r²SCAN+rVV10 gives the band of the Ga-N stretch of NH2 bonded to Ga (mixed with the antisymmetric Ga-N stretch of NH bonded to three Ga; 6 modes per cell) on GaN(101̄0) fully covered with Ga–NH₂ and N–H groups (one adsorbate per top-layer Ga or N) (1.0 nm² surface cell) (remark: not checked against measurements) an infrared intensity (per cell, field normal to the surface) of 110 km/mol.

r2SCAN meta-GGA gives an O atom (bonded to 4 In; 3.11 Å from the defect) at an O vacancy (charge 0; the missing O was bonded to 4 In; nearest metals In at 1.9 Å, In at 2.1 Å, In at 2.3 Å, In at 2.8 Å and In at 3.9 Å) in amorphous In2O3 (remark: such values missed their lab check; a learned potential made the glass; the structure isn't a minimum in HSE06; it may ionize in a larger cell) a quadrupole coupling C_Q of ¹⁷O of 3.39 MHz and a field-gradient asymmetry η of 0.71.

PBEsol on HSE06 geometries gives a vacant Al site next to a Ga substitutional on Al in wurtzite AlN (charge -2, spin 1/2, about Cs symmetry, nucleus: N with 3 Al at 1.79 to 1.80 Å, 3.49 Å from the atom with the most spin) a quadrupole coupling eQVzz/h of ¹⁴N of -0.29 MHz and a net spin on the atom (in its Voronoi cell) of 0.040 electrons.

r²SCAN+rVV10//rev-vdW-DF2 predicts that the reaction Ni(tmeda)Cl2* → Ni(CH3N(CH3)CH2CHN(CH3)CH3)Cl2* + H* on Al/Ni-terminated NiAl(110) precovered with 5.5 C2H5 per nm² (1.64 nm² cell, tmeda: tetramethylethylenediamine) (remark: the same calculation in rev-vdW-DF2 missed its lab check on clean surfaces' barriers; the layer has a lower arrangement that the search missed; the layer rearranges into a higher form than its reference, and a lower one may exist; the search may have missed a lower arrangement of the layer; the barrier may be too low, as DFT didn't follow the whole path; only an estimate, as no saddle converged; may be bound too weakly, as this method favours another spin) has an activation barrier from the adsorbed reactant of 2.64 eV, an energy of the transition state relative to the gas-phase reactant of 1.90 eV and an energy of the transition state less that on the clean surface, both relative to the gas of 1.08 eV.